Relaxed structures from a DFT study of interstitial O near the interface of Hf0.5Zr0.5O2/SiO2 on Si(001)

They can include metastable forms and reference structures, such as a clean host or a free molecule. Learned potentials proposed many of the starting structures, and made any amorphous part.

A periodic cell (H4Hf17O131Si122Zr16), relaxed in r2SCAN:
290
Lattice="10.8885 0 0 0 10.8885 0 1.0861 -0.355 38.0228" pbc="T T T"
O 8.295 8.127 0.21
O 2.804 2.689 0.25
Si 9.449 9.273 0.272
Si 3.965 3.834 0.409
Si 1.983 7.049 0.395
Si 1.53 1.697 0.51
Si 7.173 6.987 0.502
Si 4.073 9.398 0.458
Si 7.486 1.811 0.6
Si 9.153 3.59 0.651
Si 0.216 8.144 1.563
Si 2.793 0.037 1.679
Si 8.462 0.023 1.731
Si 5.646 2.769 1.711
Si 8.267 5.398 1.821
Si 2.975 5.473 1.782
Si 5.608 8.2 1.767
Si 0.059 2.775 1.918
Si 4.242 1.368 3.028
Si 9.753 6.798 3.022
Si 1.497 9.514 3.043
Si 1.52 4.164 3.128
Si 7.011 9.578 3.069
Si 9.743 1.292 3.235
Si 6.899 4.109 3.195
Si 4.317 6.811 3.162
Si 5.607 0.022 4.421
Si 2.901 2.741 4.416
Si 2.887 8.187 4.427
Si 8.378 8.173 4.395
Si 8.317 2.71 4.478
Si 0.174 5.499 4.482
Si 0.227 10.835 4.526
Si 5.617 5.472 4.567
Si 1.579 1.372 5.82
Si 6.952 1.366 5.817
Si 4.224 4.085 5.836
Si 9.703 4.094 5.812
Si 1.54 6.847 5.819
Si 7.034 6.842 5.832
Si 4.261 9.542 5.799
Si 9.706 9.5 5.828
Si 8.337 0.002 7.144
Si 2.928 0.022 7.191
Si 5.61 2.735 7.17
Si 11.078 2.732 7.163
Si 2.884 5.474 7.168
Si 8.366 5.456 7.195
Si 5.639 8.193 7.169
Si 11.069 8.165 7.196
Si 9.694 1.365 8.505
Si 1.538 4.117 8.523
Si 6.974 4.088 8.527
Si 4.271 6.811 8.521
Si 1.547 9.534 8.529
Si 7.005 9.551 8.534
Si 4.291 1.384 8.554
Si 9.721 6.812 8.567
Si 5.673 0.031 9.897
Si 11.036 -0.014 9.858
Si 8.326 2.713 9.878
Si 2.934 2.79 9.866
Si 11.077 5.449 9.914
Si 5.627 5.451 9.891
Si 2.93 8.185 9.883
Si 8.348 8.184 9.906
Si 1.543 1.385 11.1
Si 9.663 4.089 11.222
Si 1.566 6.827 11.244
Si 6.97 6.823 11.248
Si 4.334 9.54 11.223
Si 7.008 1.365 11.314
Si 4.298 4.109 11.301
Si 9.686 9.544 11.295
Si 2.95 0.092 12.426
Si 11.043 2.662 12.457
Si 2.948 5.521 12.629
Si 8.322 5.469 12.598
Si 11.093 8.183 12.604
Si 8.312 -0.03 12.724
Si 5.661 2.735 12.685
Si 5.663 8.19 12.656
Si 1.514 4.047 13.732
Si 1.654 9.616 13.772
Si 4.266 1.314 13.955
Si 9.772 1.332 13.954
Si 9.717 6.823 13.953
Si 6.999 4.13 14.052
Si 4.24 6.923 14.069
Si 6.984 9.491 14.18
Si 2.613 2.524 15.082
Si 10.929 5.196 15.092
Si 0.548 0.195 15.191
Si 8.72 2.984 15.205
Si 3.266 8.774 15.24
Si 5.837 5.775 15.334
Si 5.077 10.405 15.27
Si 8.225 7.856 15.477
O 1.555 1.404 15.64
O 9.836 4.097 15.702
O 7.046 6.774 15.793
H 0.838 5.828 16.166
O 3.064 3.349 16.409
O 8.164 2.21 16.532
O 11.19 10.253 16.589
H 5.348 -0.05 16.671
O 5.094 5.42 16.74
O 2.475 8.639 16.702
O 8.902 8.121 16.959
Si 1.276 9.359 17.551
O 6.478 3.584 17.927
Si 7.857 2.742 18.027
Si 2.589 3.394 17.955
O 10.012 5.926 17.975
O 1.064 3.988 18.061
Si 5.302 4.672 18.147
Si 9.774 7.516 18.196
O 11.216 8.247 18.242
O 2.673 1.903 18.55
O 9.229 3.485 18.521
Si 10.503 4.516 18.631
O 3.818 4.218 18.656
O 1.973 10.258 18.701
O 7.448 1.517 18.969
O 5.922 5.615 19.309
Si 2.075 0.768 19.513
O 8.991 7.753 19.625
O 0.578 1.282 19.894
O 6.671 10.089 19.975
Si 7.543 0.558 20.25
O 10.758 4.791 20.197
O 9.139 0.266 20.429
Si 6.4 5.23 20.812
O 2.957 0.597 20.852
Si 10.396 1.044 21.055
O 7.854 4.585 21.057
Si 9.22 8.029 21.212
Hf 6.017 8.818 21.312
O 5.325 4.173 21.453
O 6.396 6.701 21.517
O 10.421 8.976 21.528
O 7.101 1.236 21.638
O 3.298 5.765 21.699
Zr 9.751 4.496 21.811
O 10.052 2.435 21.885
O 4.162 8.249 21.911
O 7.889 8.626 22.043
O 9.363 6.634 22.083
O 2.879 3.158 22.161
Si 3.93 4.367 22.212
O 1.565 7.67 22.187
O 11.038 0.298 22.349
Si 3.042 7.188 22.403
O 5.421 10.294 22.574
Hf 3.165 1.047 22.759
O 11.337 4.826 23.145
Zr 0.703 9.236 23.126
O 2.592 9.977 23.265
Zr 7.624 6.675 23.361
Hf 6.619 0.867 23.524
O 4.919 1.952 23.532
O 1.627 1.831 23.738
O 6.496 5.038 23.824
O 3.885 4.578 23.878
O 8.897 4.899 23.944
Hf 10.469 1.56 23.964
O 8.452 1.976 24.002
O 3.374 7.206 24.075
O 5.904 7.636 24.075
Zr 4.452 9.219 24.137
Hf 1.87 3.845 24.178
O 11.517 7.857 24.717
Zr 10.476 6.043 24.762
O 8.783 7.489 24.817
O 10.678 10.648 24.776
O 6.299 10.162 24.875
Zr 7.547 3.633 25.028
Hf 5.071 5.942 25.006
O 3.741 0.325 25.053
O 11.028 3.103 25.271
O 6.594 1.707 25.507
O 1.442 5.493 25.48
Zr 4.552 2.244 25.649
O 2.724 3.039 25.925
O 5.621 4.043 25.943
Hf 2.19 7.335 26.056
O 3.754 8.783 26.073
O 6.766 6.296 26.327
O 3.813 6.064 26.549
O 8.686 9.766 26.545
O 9.847 6.014 26.649
Zr 6.878 10.623 26.749
Hf 8.365 7.606 26.824
Hf 10.587 10.461 26.828
O 1.514 0.81 26.905
O 8.044 3.779 26.919
O 1.327 9.147 26.927
Zr 3.069 10.489 26.964
O 9.994 1.493 27.079
Hf 0.97 2.75 27.18
O 4.736 0.931 27.301
O 6.591 8.791 27.586
Zr 6.553 4.98 27.927
O 7.341 1.161 28.131
O 1.925 6.889 28.092
O 10.018 7.947 28.087
O 10.434 3.941 28.244
Hf 8.913 2.535 28.406
O 2.275 3.784 28.377
O 4.925 3.747 28.462
Zr 3.408 5.493 28.545
O 8.087 6.212 28.597
Hf 10.021 5.886 28.808
O 5.251 6.458 28.907
O 10.648 10.358 28.916
Zr 5.613 1.901 29.043
O 2.791 9.764 28.989
Zr 0.869 8.545 29.06
O 0.957 1.884 29.45
O 7.355 3.538 29.406
Hf 5.822 8.388 29.441
O 5.419 10.475 29.562
O 3.765 1.533 29.888
O 11.116 6.949 30.194
O 9.291 1.88 30.296
Hf 2.403 2.981 30.267
O 2.93 5.111 30.439
O 7.436 8.279 30.432
Hf 3.685 10.441 30.609
Zr 10.909 0.505 30.663
O 9.657 4.668 30.834
O 6.169 2.261 31.003
O 4.512 8.571 31.01
O 0.901 9.38 30.986
Zr 8.041 3.262 31.449
O 1.976 0.872 31.742
O 1.15 3.676 31.792
O 5.517 1.427 31.971
Si 7.755 8.446 32.008
O 3.671 3.366 32.062
Si 10.674 4.508 32.079
O 7.052 4.89 32.155
Hf 11.196 7.866 32.224
O 2.463 7.234 32.314
O 9.209 7.859 32.27
O 9.918 0.151 32.407
O 7.519 9.991 32.408
Zr 2.631 5.199 32.553
O 7.92 1.797 32.747
O 11.309 5.836 32.719
O 6.554 7.603 32.808
O 3.201 9.861 32.8
Si 4.623 2.443 32.936
Si 8.436 0.3 33.04
O 4.761 5.981 33.031
Hf 4.098 7.998 33.042
Si 2.536 0.399 33.221
O 9.828 3.631 33.188
Si 6.411 5.954 33.158
O 3.89 1.192 33.599
O 11.222 8.733 34.013
O 5.282 3.335 34.113
O 1.636 0.684 34.518
O 2.484 5.215 34.513
O 7.212 5.858 34.574
O 8.194 0.132 34.655
Si 9.944 3.461 34.856
O 3.437 7.639 34.898
O 11.43 2.872 35.271
O 9.271 7.493 35.324
O 8.691 2.585 35.356
O 9.636 4.945 35.406
Si 10.773 8.153 35.446
Si 2.467 6.476 35.532
Si 1.825 1.877 35.642
O 3.333 2.541 35.634
Si 4.976 2.784 35.638
Si 8.487 6.093 35.566
Si 7.743 1.298 35.685
O 6.118 1.588 35.722
O 11.841 6.991 35.802
O 10.817 9.224 36.698
O 5.349 3.818 36.834
O 2.877 5.912 37.002
O 1.766 1.181 37.111
O 7.839 6.044 37.056
O 8.151 0.824 37.166
H 5.801 9.632 37.275
H 10.735 3.662 37.352
O 4.085 7.903 37.997

A periodic cell (H4Hf17O131Si122Zr16), relaxed in r2SCAN:
290
Lattice="10.8885 0 0 0 10.8885 0 1.0861 -0.355 38.0228" pbc="T T T"
O 2.852 2.737 0.133
O 8.322 8.117 0.197
Si 4.033 3.861 0.271
Si 9.456 9.283 0.265
Si 1.589 1.738 0.399
Si 2.01 7.061 0.376
Si 4.111 9.398 0.416
Si 7.214 6.967 0.499
Si 7.511 1.813 0.551
Si 9.187 3.589 0.59
Si 0.246 8.162 1.538
Si 2.83 0.063 1.606
Si 5.676 2.792 1.643
Si 8.479 0.035 1.709
Si 3.034 5.47 1.713
Si 5.64 8.198 1.736
Si 0.104 2.771 1.841
Si 8.322 5.389 1.801
Si 4.276 1.388 2.97
Si 9.795 6.805 2.998
Si 1.536 9.542 2.996
Si 7.036 9.581 3.043
Si 1.565 4.165 3.063
Si 4.348 6.811 3.125
Si 9.786 1.306 3.188
Si 6.932 4.109 3.156
Si 5.633 0.036 4.381
Si 2.934 2.748 4.373
Si 8.354 2.714 4.441
Si 0.223 5.498 4.439
Si 2.918 8.198 4.385
Si 8.41 8.177 4.367
Si 0.26 -0.04 4.49
Si 5.652 5.476 4.533
Si 1.612 1.383 5.788
Si 6.986 1.37 5.784
Si 4.257 4.09 5.802
Si 9.739 4.102 5.776
Si 7.064 6.847 5.805
Si 1.576 6.854 5.785
Si 9.741 9.508 5.796
Si 4.29 9.552 5.765
Si 8.367 0.006 7.119
Si 0.22 2.739 7.136
Si 5.642 2.74 7.142
Si 2.917 5.481 7.14
Si 5.668 8.201 7.141
Si 2.956 0.029 7.163
Si 8.399 5.461 7.167
Si 0.211 8.169 7.167
Si 4.32 1.39 8.531
Si 9.723 1.371 8.482
Si 1.568 4.125 8.501
Si 7.006 4.093 8.504
Si 4.301 6.819 8.499
Si 9.75 6.818 8.545
Si 1.576 9.539 8.505
Si 7.033 9.556 8.513
Si 11.063 -0.01 9.839
Si 2.961 2.795 9.849
Si 5.699 0.037 9.879
Si 8.355 2.718 9.861
Si 5.655 5.457 9.871
Si 11.104 5.453 9.896
Si 2.957 8.191 9.865
Si 8.374 8.187 9.89
Si 1.567 1.39 11.089
Si 9.691 4.093 11.212
Si 1.592 6.832 11.231
Si 6.996 6.824 11.238
Si 4.358 9.548 11.209
Si 7.035 1.371 11.3
Si 4.325 4.117 11.287
Si 9.714 9.548 11.281
Si 2.971 0.094 12.421
Si 11.069 2.666 12.455
Si 2.973 5.528 12.621
Si 8.344 5.467 12.595
Si 5.686 8.195 12.644
Si 11.118 8.185 12.596
Si 8.338 -0.025 12.713
Si 5.687 2.742 12.675
Si 1.541 4.053 13.732
Si 1.674 9.618 13.774
Si 4.288 1.322 13.946
Si 9.74 6.824 13.948
Si 9.792 1.336 13.954
Si 7.019 4.13 14.059
Si 4.26 6.936 14.065
Si 7.01 9.494 14.17
Si 2.638 2.528 15.088
Si 10.947 5.195 15.092
Si 0.567 0.197 15.195
Si 8.737 2.977 15.223
Si 3.288 8.79 15.25
Si 5.854 5.785 15.332
Si 5.105 10.415 15.26
Si 8.25 7.86 15.476
O 1.577 1.406 15.63
O 9.856 4.096 15.706
O 7.069 6.779 15.79
H 0.853 5.829 16.168
O 3.078 3.329 16.432
O 8.197 2.202 16.56
O 11.218 10.274 16.605
H 5.381 -0.037 16.659
O 5.096 5.446 16.736
O 2.509 8.68 16.723
O 8.928 8.127 16.957
Si 1.304 9.389 17.577
O 6.492 3.61 17.881
Si 7.863 2.762 18.043
Si 2.601 3.395 17.978
O 10.041 5.943 17.989
O 1.076 3.995 18.077
Si 5.313 4.687 18.137
Si 9.798 7.534 18.204
O 11.239 8.268 18.252
O 9.232 3.511 18.537
O 2.68 1.92 18.613
Si 10.517 4.529 18.647
O 3.833 4.231 18.656
O 1.984 10.281 18.744
O 7.421 1.585 19.033
O 5.94 5.616 19.305
Si 2.081 0.784 19.579
O 9.008 7.771 19.63
O 0.572 1.29 19.935
O 6.637 10.143 20.016
O 10.764 4.797 20.216
Si 7.515 0.609 20.306
O 9.113 0.303 20.453
Si 6.379 5.26 20.825
O 2.943 0.622 20.932
Si 10.377 1.062 21.086
O 7.837 4.628 21.101
Si 9.218 8.052 21.22
Hf 5.996 8.87 21.353
O 5.293 4.212 21.463
O 6.362 6.743 21.506
O 10.408 9.01 21.541
O 7.079 1.253 21.71
O 3.265 5.798 21.686
Zr 9.749 4.517 21.828
O 10.026 2.453 21.917
O 4.145 8.284 21.945
O 7.878 8.642 22.045
O 9.367 6.658 22.098
O 2.87 3.175 22.212
Si 3.899 4.407 22.227
O 1.555 7.722 22.183
O 11.004 0.317 22.386
Si 3.021 7.215 22.409
O 5.365 10.347 22.619
Hf 3.196 1.093 22.846
Zr 0.688 9.264 23.144
O 11.321 4.806 23.191
Zr 7.602 6.694 23.346
O 2.576 10.015 23.355
Hf 6.555 0.902 23.603
O 4.912 2.013 23.653
O 1.604 1.835 23.781
O 6.47 5.082 23.807
O 3.836 4.658 23.879
Hf 10.438 1.586 23.989
O 8.405 2.007 24.047
O 8.869 4.898 23.951
O 3.335 7.225 24.088
O 5.881 7.658 24.078
Hf 1.88 3.832 24.235
Zr 4.432 9.236 24.172
O 11.484 7.839 24.707
O 10.622 -0.225 24.795
Zr 10.439 6.029 24.785
O 8.738 7.467 24.842
O 6.276 10.153 24.912
Zr 7.517 3.654 25.016
Hf 5.037 5.969 25.004
O 3.757 0.366 25.174
O 11.007 3.09 25.326
O 1.404 5.483 25.524
O 6.581 1.681 25.636
O 5.615 4.081 25.871
Zr 4.594 2.258 26.018
O 2.717 3.031 25.979
Hf 2.15 7.319 26.045
O 3.715 8.743 26.085
O 6.71 6.261 26.347
O 3.778 6.022 26.584
O 8.643 9.713 26.596
O 9.794 5.988 26.667
Hf 8.301 7.561 26.845
Hf 10.528 10.447 26.829
Zr 6.818 10.591 26.806
O 1.475 0.78 26.932
O 7.997 3.729 26.946
O 1.246 9.099 26.926
Zr 3.025 10.439 26.97
O 9.95 1.474 27.125
Hf 0.944 2.717 27.233
O 4.801 0.675 27.463
O 6.521 8.733 27.63
Zr 6.464 4.857 27.874
O 4.987 3.264 28.09
O 1.867 6.861 28.114
O 9.924 7.887 28.157
O 7.35 1.044 28.268
O 10.397 3.916 28.284
Hf 8.86 2.506 28.438
O 2.292 3.742 28.443
Zr 3.275 5.5 28.579
O 7.986 6.114 28.581
Hf 9.923 5.848 28.842
O 5.196 6.271 28.917
O 2.771 9.623 28.945
O 10.6 10.324 28.928
Zr 11.684 8.502 29.063
Zr 5.633 1.721 29.251
O 0.949 1.85 29.413
O 7.231 3.403 29.486
Hf 5.782 8.23 29.459
O 5.441 10.354 29.764
O 3.726 1.372 29.936
O 11.087 6.899 30.22
O 9.295 1.913 30.341
Hf 2.386 2.885 30.34
O 3.089 4.959 30.522
O 7.381 8.124 30.466
Zr 10.887 0.484 30.646
Hf 3.612 10.27 30.589
O 9.451 4.75 30.795
O 4.399 8.36 30.951
O 0.909 9.356 30.97
O 5.032 3.353 31.06
O 6.003 2.228 31.444
Zr 7.973 3.244 31.488
O 0.951 3.803 31.527
O 1.935 0.853 31.672
Si 10.514 4.575 31.986
Si 7.697 8.376 32.029
O 7.08 4.903 32.206
Hf 11.152 7.894 32.244
O 2.361 7.223 32.339
O 9.165 7.84 32.303
O 9.882 0.046 32.356
O 7.451 9.932 32.377
O 3.099 3.233 32.519
Si 4.629 2.697 32.621
Zr 2.399 5.178 32.56
O 7.854 1.679 32.701
O 11.161 5.838 32.743
O 3.232 9.831 32.746
O 4.266 1.123 32.92
O 6.497 7.576 32.864
Si 8.413 0.202 33.005
Si 2.759 0.475 33.05
Hf 4.051 7.92 33.033
O 9.768 3.601 33.096
O 4.722 5.932 33.064
Si 6.367 5.921 33.208
O 5.383 3.36 33.904
O 11.187 8.738 34.031
O 1.949 0.75 34.388
O 2.384 5.248 34.521
O 8.249 0.046 34.628
O 7.181 5.83 34.62
Si 9.995 3.44 34.765
O 3.398 7.649 34.897
O 11.516 2.875 35.102
O 8.805 2.502 35.283
O 9.647 4.911 35.328
O 9.253 7.469 35.334
O 3.491 2.53 35.417
Si 5.108 2.817 35.439
Si 1.961 1.945 35.498
Si 2.427 6.498 35.543
Si 10.738 8.165 35.464
Si 7.815 1.253 35.615
O 6.21 1.604 35.555
Si 8.495 6.053 35.56
O 11.815 7.028 35.862
O 5.44 3.817 36.687
O 10.776 9.265 36.69
O 1.855 1.281 36.975
O 2.877 5.914 36.992
O 8.152 0.819 37.125
O 7.899 5.973 37.069
H 5.85 9.615 37.23
H 10.754 3.655 37.28
O 4.114 7.909 37.959

A periodic cell (H4Hf17O131Si122Zr16), relaxed in r2SCAN:
290
Lattice="10.8885 0 0 0 10.8885 0 1.0861 -0.355 38.0228" pbc="T T T"
O 2.868 2.774 0.189
O 8.308 8.147 0.198
Si 4.04 3.908 0.322
Si 9.453 9.302 0.268
Si 1.98 7.061 0.422
Si 4.079 9.4 0.421
Si 1.6 1.792 0.483
Si 7.188 7.007 0.502
Si 7.511 1.835 0.578
Si 9.186 3.615 0.624
Si 2.824 0.079 1.627
Si 0.227 8.184 1.563
Si 8.483 0.056 1.722
Si 5.679 2.818 1.669
Si 8.3 5.421 1.803
Si 3.027 5.497 1.763
Si 5.624 8.232 1.751
Si 0.096 2.814 1.901
Si 4.272 1.409 2.985
Si 9.772 6.829 3.012
Si 1.524 9.565 3.013
Si 1.558 4.2 3.11
Si 7.028 9.61 3.053
Si 9.776 1.327 3.214
Si 6.927 4.14 3.173
Si 4.343 6.846 3.151
Si 5.627 0.061 4.395
Si 2.927 2.766 4.391
Si 2.907 8.227 4.402
Si 8.394 8.201 4.379
Si 0.253 -0.019 4.508
Si 8.344 2.74 4.456
Si 0.205 5.533 4.463
Si 5.644 5.501 4.549
Si 1.603 1.402 5.802
Si 6.976 1.397 5.794
Si 4.248 4.112 5.812
Si 9.729 4.124 5.79
Si 1.564 6.884 5.798
Si 7.054 6.869 5.818
Si 9.729 9.53 5.805
Si 4.282 9.577 5.775
Si 8.358 0.029 7.122
Si 0.21 2.759 7.142
Si 5.63 2.761 7.149
Si 2.906 5.504 7.142
Si 5.656 8.222 7.148
Si 2.947 0.049 7.172
Si 8.388 5.481 7.175
Si 11.088 8.194 7.176
Si 4.31 1.408 8.534
Si 9.712 1.391 8.486
Si 1.559 4.146 8.498
Si 6.992 4.113 8.507
Si 4.29 6.838 8.502
Si 9.741 6.838 8.546
Si 1.565 9.56 8.511
Si 7.025 9.576 8.51
Si 11.049 0.008 9.839
Si 2.95 2.815 9.841
Si 5.692 0.051 9.874
Si 8.339 2.737 9.858
Si 5.644 5.475 9.872
Si 11.095 5.471 9.89
Si 2.945 8.208 9.866
Si 8.363 8.206 9.884
Si 1.556 1.412 11.075
Si 9.675 4.117 11.197
Si 1.579 6.847 11.225
Si 6.988 6.844 11.231
Si 4.356 9.559 11.202
Si 7.022 1.384 11.294
Si 4.312 4.129 11.279
Si 9.698 9.563 11.276
Si 2.971 0.118 12.393
Si 11.044 2.682 12.428
Si 2.957 5.536 12.608
Si 8.341 5.494 12.586
Si 5.68 8.203 12.643
Si 11.101 8.198 12.586
Si 8.319 -0.015 12.706
Si 5.673 2.753 12.664
Si 1.509 4.065 13.701
Si 1.675 9.635 13.724
Si 4.275 1.334 13.937
Si 9.777 1.351 13.929
Si 7.018 4.142 14.028
Si 9.728 6.847 13.957
Si 4.258 6.923 14.05
Si 6.995 9.507 14.173
Si 2.608 2.543 15.048
Si 0.558 0.205 15.139
Si 10.932 5.204 15.083
Si 8.721 2.988 15.202
Si 3.276 8.777 15.193
Si 5.079 10.419 15.249
Si 5.856 5.77 15.321
Si 8.23 7.875 15.49
O 1.561 1.411 15.611
O 9.84 4.103 15.691
O 7.05 6.787 15.776
H 0.84 5.828 16.162
O 3.036 3.409 16.356
O 8.15 2.215 16.523
O 11.173 10.229 16.511
O 2.46 8.611 16.637
H 5.342 -0.043 16.654
O 5.144 5.374 16.729
O 8.876 8.127 16.989
Si 1.264 9.342 17.474
Si 2.569 3.424 17.905
Si 7.861 2.708 18.04
O 6.448 3.502 17.983
O 1.05 4.018 18.041
O 9.995 5.935 17.989
Si 5.306 4.635 18.146
Si 9.774 7.525 18.214
O 11.221 8.244 18.202
O 2.64 1.912 18.438
O 9.22 3.491 18.496
O 3.802 4.218 18.627
Si 10.488 4.519 18.629
O 1.962 10.264 18.596
O 7.55 1.466 18.996
O 5.918 5.584 19.308
Si 2.056 0.772 19.397
O 9.06 7.776 19.674
O 11.45 1.278 19.817
O 6.711 10.067 20.005
O 10.736 4.754 20.2
Si 7.585 0.525 20.3
O 9.179 0.203 20.522
O 2.975 0.588 20.705
Si 6.372 5.173 20.814
Si 10.463 1.007 21.048
O 7.82 4.508 21.04
Si 9.227 7.99 21.282
Hf 6.025 8.766 21.31
O 5.28 4.119 21.431
O 6.379 6.623 21.548
O 7.115 1.222 21.671
O 3.274 5.747 21.741
O 10.364 8.976 21.717
Zr 9.705 4.443 21.8
O 4.164 8.22 21.819
O 10.067 2.374 21.898
O 2.802 3.164 22.09
O 9.361 6.561 22.089
O 7.872 8.53 22.076
Si 3.894 4.331 22.201
O 1.6 7.717 22.193
O 11.276 0.327 22.29
Si 3.07 7.198 22.405
Hf 3.056 1.068 22.602
O 5.551 10.162 22.638
O 11.282 4.771 23.124
Zr 0.773 9.256 23.179
O 2.71 10.035 23.345
Zr 7.587 6.609 23.384
O 4.784 1.77 23.453
Hf 6.593 0.827 23.554
O 1.672 1.833 23.816
O 6.44 4.954 23.848
O 3.882 4.475 23.883
O 8.855 4.856 23.944
Hf 10.48 1.574 23.95
O 8.455 1.944 24.054
O 3.396 7.198 24.07
O 5.905 7.579 24.131
Hf 1.841 3.854 24.176
Zr 4.502 9.228 24.253
Zr 10.466 6.028 24.703
O 11.514 7.878 24.728
O 10.713 -0.219 24.767
O 8.817 7.457 24.771
Hf 5.042 5.896 25.037
O 6.383 10.115 24.956
Zr 7.512 3.605 25.068
O 3.961 0.219 25.343
O 10.984 3.065 25.281
O 1.439 5.513 25.39
O 6.485 1.746 25.458
Zr 4.452 2.293 25.636
O 2.625 3.132 25.951
O 5.562 4.037 26.064
Hf 2.167 7.333 26.071
O 3.751 8.698 26.128
O 6.817 6.199 26.284
O 9.894 5.912 26.607
O 3.762 6.019 26.568
O 8.756 9.741 26.597
Hf 8.467 7.539 26.782
Hf 10.645 10.451 26.821
Zr 6.856 10.482 26.868
O 1.575 0.782 27.048
O 7.998 3.723 26.972
O 1.339 9.122 26.963
O 9.995 1.455 27.142
Zr 3.269 10.478 27.146
Hf 0.973 2.691 27.183
O 4.387 1.554 27.489
O 6.876 8.518 27.597
Zr 6.544 5.014 27.949
O 1.787 6.763 28.071
O 10.045 7.844 28.079
O 5.169 10.138 28.117
O 7.181 1.154 28.221
O 10.424 3.85 28.297
Hf 8.846 2.492 28.399
O 2.258 3.688 28.477
Zr 3.346 5.447 28.564
O 8.141 6.094 28.6
O 4.898 3.905 28.712
Hf 10.072 5.819 28.799
O 5.171 6.516 28.84
Zr 0.85 8.492 29.037
O 2.752 9.534 29.025
O 10.588 10.277 28.97
Zr 5.505 2.054 29.145
Hf 5.689 8.426 29.199
O 7.285 3.481 29.451
O 0.971 1.776 29.595
O 3.773 1.317 30.084
O 11.103 6.956 30.242
O 9.2 1.848 30.317
O 7.25 8.314 30.347
Hf 2.389 2.919 30.358
O 2.886 5.157 30.481
Zr 10.744 0.508 30.669
O 9.569 4.666 30.819
Hf 3.088 10.344 30.763
O 5.06 9.749 30.868
O 4.278 8.477 31.005
O 1.061 9.417 31.018
O 5.82 2.537 31.341
Zr 7.88 3.293 31.455
O 1.073 3.727 31.747
O 1.947 0.915 31.88
Si 7.656 8.504 31.889
Si 10.588 4.529 32.055
O 7.061 5.014 32.134
O 9.15 7.975 32.132
O 3.52 3.401 32.176
Hf 11.131 7.887 32.217
O 7.466 10.047 32.325
O 2.437 7.288 32.408
O 9.881 0.152 32.463
Zr 2.537 5.229 32.556
O 7.812 1.782 32.733
Si 4.854 2.632 32.651
O 11.222 5.864 32.716
O 6.507 7.68 32.799
Si 8.377 0.303 33.033
O 3.199 9.882 32.95
O 4.739 6.032 33.099
O 4.282 1.197 33.173
O 9.786 3.638 33.18
Si 6.394 6.034 33.16
Hf 4.043 8.003 33.24
Si 2.79 0.543 33.253
O 5.44 3.406 33.971
O 11.178 8.712 34.02
O 2.412 5.248 34.534
O 8.158 0.106 34.645
O 1.936 0.812 34.557
O 7.185 5.916 34.579
Si 9.975 3.487 34.835
O 3.376 7.639 35.035
O 11.502 2.954 35.203
O 9.229 7.518 35.332
O 8.79 2.537 35.352
O 9.606 4.956 35.393
O 3.465 2.654 35.482
Si 5.098 2.893 35.498
Si 10.729 8.172 35.463
Si 1.946 2.047 35.614
Si 8.464 6.111 35.569
Si 2.381 6.454 35.603
Si 7.779 1.298 35.669
O 6.176 1.66 35.661
O 11.77 6.998 35.866
O 5.431 3.898 36.744
O 10.796 9.268 36.691
O 1.842 1.371 37.08
O 2.806 5.881 37.059
O 7.835 6.051 37.066
O 8.148 0.825 37.16
H 5.801 9.606 37.22
H 10.768 3.689 37.324
O 4.087 7.898 37.979
